Computed values

hydrogen-covered germanium (001) 2×1 surface, reaction H* + H* → H2(g) (recombinative desorption) at facing atoms of two dimer rows (Ge-H and Ge-H), 2.56 nm² cell by transition-state theory on RPBE//r2SCAN+rVV10 (remark: r2SCAN+rVV10 missed its lab check on barriers) -> log10(k/s⁻¹) at 300 °C -1.1, log10(k/s⁻¹) at 400 °C 1.1, log10(k/s⁻¹) at 500 °C 2.7
non-crystalline In–Ga–Zn oxide with [In]:[Ga]:[Zn] = 2:1:2, O atom (neighbours In at 2.12 Å (which has 5 O), In at 2.13 Å (5 O), In at 2.27 Å (4 O); 4.45 Å from the defect) at an O vacancy holding one H (charge 0; as H on metal; the missing O was bonded to 1 In and 3 Zn; nearest metals Zn at 1.8 Å, Zn at 2.3 Å, Zn at 2.3 Å, In at 3.1 Å and Zn at 3.6 Å) by HSE06 on r2SCAN geometries (remark: not checked against measurements; a learned potential made the glass; this form is never the stable one in HSE06) -> ¹⁷O Fermi contact term -66.3 MHz, smallest-magnitude ¹⁷O A-tensor principal component -53.3 MHz, intermediate-magnitude principal value of the ¹⁷O hyperfine tensor -53.4 MHz, ¹⁷O hyperfine principal value (largest in magnitude) -92.1 MHz